Simulation summary

Within GGA-PBEsol, ScAl5N6 [R3] (remark: doubtful) is found to have a hole effective mass (harmonic mean over directions) of 0.755 m0. CdMnTi2O6 [R3] was studied in LDA+U (remark: doubtful), where its hole effective mass (harmonic mean over directions) equals 4.445 m0. Within LDA, RbOH (rubidium hydroxide) [P21/m, no. 11] is found to have a hole effective mass (harmonic mean over directions) of 1.624 m0. ordered AlP0.5As0.5 [R3m, no. 160] was studied in GGA-PBE, where its hole effective mass (harmonic mean over directions) equals 0.278 m0, its arithmetic mean of the Voigt and Reuss shear moduli equals 43.34 GPa, its E_Hill equals 108.9 GPa, its second-order elastic constant C11 equals 140.4 GPa and its second-order elastic constant C12 equals 46.04 GPa.